Compound	Symmetry	Case	Theory	Result	lab value
Li3Ir2Pd	P-6m2	-	DFT (r2SCAN)	crystallographic density Dx 10.63 g/cc; E_compound − E_competing phases 28 meV per atom; atomization energy per atom 4.14 eV per atom; D(EF) 0.55 per eV per atom	-
orthorhombic YMgNi	Cmcm, No. 63	-	DFT (r2SCAN)	crystallographic density Dx 4.48 g/cc; E_compound − E_competing phases -12 meV per atom; atomization energy per atom 3.78 eV per atom; D(EF) 0.63 per eV per atom	-
YPtAs	P63/mmc	-	DFT (r2SCAN)	crystallographic density Dx 9.84 g/cc; E_compound − E_competing phases -28 meV per atom; atomization energy per atom 5.60 eV per atom; D(EF) 0.23 per eV per atom	-
rhombohedral ScIn3Br6	R-3, No. 148	-	vdW-DF-cx	crystallographic density Dx 4.31 g/cc	-
triclinic CaTeF6	P1, No. 1	-	r²SCAN+rVV10	crystallographic density Dx 4.11 g/cc; E_compound − E_competing phases 33 meV per atom; atomization energy per atom 4.25 eV per atom	-
cubic Cs2NiBr6	Fm-3m, No. 225	-	r²SCAN+rVV10	crystallographic density Dx 4.66 g/cc; E_compound − E_competing phases 41 meV per atom; atomization energy per atom 2.87 eV per atom	-
Sr2PbO4-type cadmium stannate	-	-	r²SCAN+rVV10	crystallographic density Dx 7.70 g/cc; E_compound − E_competing phases -17 meV per atom; atomization energy per atom 4.12 eV per atom	-
monoclinic NaNbMoO6	Cm, No. 8	-	optB86b-vdW	crystallographic density Dx 4.15 g/cc; E_compound − E_competing phases 37 meV per atom	-
rhombohedral KZn2(BO3)Cl2	R32, No. 155	-	DFT (r2SCAN)	crystallographic density Dx 2.67 g/cc; E_compound − E_competing phases -13 meV per atom; atomization energy per atom 4.39 eV per atom	-
LaSeF	P63/mmc	-	DFT (r2SCAN)	crystallographic density Dx 6.18 g/cc; E_compound − E_competing phases -19 meV per atom; atomization energy per atom 5.79 eV per atom	-
monoclinic LaGe2O5F	Cm, No. 8	-	DFT (r2SCAN)	crystallographic density Dx 5.63 g/cc; E_compound − E_competing phases 48 meV per atom; atomization energy per atom 5.55 eV per atom	-
tetragonal YBi2O4I	P4/mmm, No. 123	-	r²SCAN+rVV10	crystallographic density Dx 7.97 g/cc; E_compound − E_competing phases -68 meV per atom; atomization energy per atom 4.94 eV per atom	-
monoclinic (NO2)BrF6 (nitryl hexafluorobromate)	Cm, No. 8	-	PBE+D3	crystallographic density Dx 2.49 g/cc	-
ZrAu2Zn	Fm-3m	-	DFT-PBE	crystallographic density Dx 12.57 g/cc; E_compound − E_competing phases -15 meV per atom; atomization energy per atom 3.84 eV per atom; D(EF) 0.41 per eV per atom	-
rhombohedral Hg2Sb2Te3	R-3m, No. 166	-	r²SCAN+rVV10	crystallographic density Dx 7.98 g/cc; E_compound − E_competing phases 48 meV per atom; atomization energy per atom 2.16 eV per atom; D(EF) 0.14 per eV per atom	-
tetragonal Ca3Sc4Al5	P4/mmm, No. 123	-	DFT (r2SCAN)	crystallographic density Dx 2.56 g/cc; atomization energy per atom 3.70 eV per atom; D(EF) 0.443 per eV per atom	-
tetragonal CaCdIn4Sn2	P4/mmm, No. 123	-	DFT (r2SCAN)	crystallographic density Dx 6.72 g/cc; E_compound − E_competing phases 122 meV per atom; atomization energy per atom 2.51 eV per atom; D(EF) 0.51 per eV per atom	-
monoclinic Mg2V2O7 (magnesium pyrovanadate)	C2/m, No. 12	-	DFT (r2SCAN)	crystallographic density Dx 3.29 g/cc; E_compound − E_competing phases 14 meV per atom; atomization energy per atom 5.74 eV per atom	Mg2V2O7 (triclinic, P-1): density 3.26 g/cm³ (calculated from unit cell, X-ray)
monoclinic Rb2(IO3)(NO3)	Pc, No. 7	-	r²SCAN+rVV10	crystallographic density Dx 4.02 g/cc; atomization energy per atom 3.57 eV per atom	-
monoclinic Sn3F8 (tritin octafluoride)	P2_1/c, No. 14	-	r²SCAN+rVV10	crystallographic density Dx 5.11 g/cc; E_compound − E_competing phases -22 meV per atom; atomization energy per atom 4.21 eV per atom	-
cubic WCrMnAl	F-43m, No. 216	-	DFT-PBE	crystallographic density Dx 9.96 g/cc; E_compound − E_competing phases 50 meV per atom; atomization energy per atom 5.06 eV per atom; D(EF) 0.83 per eV per atom	-
trigonal Al2Ti8N9	P3m1, No. 156	spin polarisation off	DFT (r2SCAN)	crystallographic density Dx 4.85 g/cc; atomization energy per atom 6.39 eV per atom; D(EF) 0.301 per eV per atom	-
tetragonal Ca3CrN4	P-42_1c, No. 114	-	DFT (r2SCAN)	crystallographic density Dx 3.47 g/cc; E_compound − E_competing phases 164 meV per atom; atomization energy per atom 4.62 eV per atom	-
cubic K6SrO4	P-43m, No. 215	-	DFT (r2SCAN)	crystallographic density Dx 2.45 g/cc; E_compound − E_competing phases 99 meV per atom; atomization energy per atom 3.06 eV per atom	-